Computed values

[DFT-LDA] MoWN2 (No. 25), -1% biaxial strain in the (010) plane: longest distance from N to its first shell of neighbours = 2.187 Å, strain normal to the (010) plane = 0.726 %
[GGA-PBEsol] sinoite (Si2N2O), -1% uniaxial strain along [001]: longest distance from N to its first shell of neighbours = 1.732 Å, mean transverse strain = 0.121 %
[r²SCAN] InBN2 (No. 8), +2% uniaxial strain along [010]: longest distance from N to its first shell of neighbours = 1.558 Å, mean transverse strain = -0.405 %
[GGA-PBEsol] InAl2N3 (Cm), +2% biaxial strain in the (010) plane: longest distance from N to its first shell of neighbours = 2.181 Å, strain normal to the (010) plane = -1.276 %
[GGA-PBEsol] WTa2CN2 (No. 38), +0.8% biaxial strain in the (100) plane: longest distance from N to its first shell of neighbours = 2.226 Å, strain normal to the (100) plane = -0.286 %
[GGA-PBEsol] Al2GaIn3N6 (No. 8), -1% uniaxial strain along [100]: longest distance from N to its first shell of neighbours = 2.176 Å, mean transverse strain = 0.267 %
[GGA-PBE] Ti2Zr2HfN5 (No. 12), +1% biaxial strain in the (001) plane: longest distance from N to its first shell of neighbours = 2.298 Å, strain normal to the (001) plane = -0.627 %
[r²SCAN] TaNbN2 (C2/m), -1.6% uniaxial strain along [100]: longest distance from N to its first shell of neighbours = 2.361 Å, mean transverse strain = 0.549 %
[PBE+D3(BJ)] Ag2PNS4 (Cm), -0.8% biaxial strain in the (001) plane: longest distance from N to its first shell of neighbours = 1.649 Å, strain normal to the (001) plane = 0.926 %
[r²SCAN] ZrTaNbN3 (Imm2), +1.2% biaxial strain in the (001) plane: longest distance from N to its first shell of neighbours = 2.341 Å, strain normal to the (001) plane = -1.433 %
[GGA-PBEsol] Nb3Ta3CN5 (No. 8), -0.8% biaxial strain in the (001) plane: longest distance from N to its first shell of neighbours = 2.222 Å, strain normal to the (001) plane = 0.538 %
[GGA-PBE] Zr7C3N4 (C2/m), +0.8% biaxial strain in the (001) plane: longest distance from N to its first shell of neighbours = 2.365 Å, strain normal to the (001) plane = -0.449 %